Computed values

Crystal  Space group  Theory  Result
CeFe2GeO6  C2/m  r2SCAN+U  mean Bader atomic volume of cerium 15.2 Å3; mean Bader atomic volume of iron 11.0 Å3; mean Bader atomic volume of germanium 6.2 Å3; mean Bader atomic volume of oxygen 12.2 Å3
Sr2WO5  Pnma  r2SCAN  mean Bader atomic volume of strontium 16.3 Å3; mean Bader atomic volume of tungsten 8.6 Å3; mean Bader atomic volume of oxygen 13.7 Å3
Mn3Pd4Ag  Pmmm  r2SCAN  mean Bader atomic volume of manganese 11.5 Å3; mean Bader atomic volume of palladium 17.6 Å3; mean Bader atomic volume of silver 15.8 Å3
VRh6Ga  P4/mmm  r2SCAN  mean Bader atomic volume of vanadium 8.9 Å3; mean Bader atomic volume of rhodium 14.8 Å3; mean Bader atomic volume of gallium 11.0 Å3
Sc2HfAs3  I4/mmm  r2SCAN  mean Bader atomic volume of scandium 11.0 Å3; mean Bader atomic volume of hafnium 14.2 Å3; mean Bader atomic volume of arsenic 28.2 Å3
La2Mg3Co2  C2/m  r2SCAN  mean Bader atomic volume of lanthanum 25.7 Å3; mean Bader atomic volume of magnesium 16.9 Å3; mean Bader atomic volume of cobalt 31.2 Å3
Au8Zn2Si  Cm  r2SCAN  mean Bader atomic volume of gold 19.7 Å3; mean Bader atomic volume of zinc 12.1 Å3; mean Bader atomic volume of silicon 10.2 Å3
TaPd8Al2  C2/m  r2SCAN  mean Bader atomic volume of tantalum 13.0 Å3; mean Bader atomic volume of palladium 17.2 Å3; mean Bader atomic volume of aluminum 6.2 Å3